Simulation summary

Within rev-vdW-DF2, the band of the Si-O stretch of OH bonded to Si (mixed with the bend of OH bonded to Si; motion of the slab's own bonds; 7 modes per cell) at the reacting site before the step O-H* + Si(nPr)(OMe)3 → O-Si(OMe)3* + C3H8 on α-cristobalite SiO2(101) surface with 4.9 single silanol groups per nm² (lateral cell size 1.6 nm²) (remark: not checked against measurements) is found to have an infrared intensity (per cell, field normal to the surface) of 490 km/mol.